First-principles data

crystal & case & functional & remark & result \\
\hline
m-hafnium dioxide & pair made of an oxygen vacancy and a magnesium atom occupying a hafnium lattice site, O site with Hf coordination number 4 and average bond distance 2.20 Å, supercell moment 1 μB for charge -1, 0 μB for charge -2, metastable atomic arrangement for charge -1 & r2SCAN & the host also self-traps holes; such energies were too low in their lab check & vertical optical emission energy, defect to valence band, charge -2 before capture 2.62 eV; vertical optical transition energy for hole ionization at q = -1 4.49 eV \\
O vacancy with added F near the interface of SiO2 on Si0.75Ge0.25(001) strained to Si & depth in a-SiO2 = 5.6 Å, relative to interface 1 & r2SCAN & one site in one model; shallow levels aren't counted & thermodynamically stable charge state for EF at the Si0.75Ge0.25 valence band maximum 1 e; q(EF = E_CBM), Si0.75Ge0.25 0.00 e \\